Simulation summary

LaMg2PN4 (I-42m) / HSE06 hybrid DFT / magnetic moment per atom 0.00 μB per atom
NbPtAl (F-43m), compare: mixture / LDA against the same mixture relaxed again / LDA energy relative to the mixture of competing phases 86 meV per atom
O₆Sc₄Yb (130) surface (Cmcm) / DFT (PBEsol) / γ_surf 1.11 J/m^2
Ba2MnO3 (Pnma) / r2SCAN+U / shear modulus 35 GPa / E-modulus 92 GPa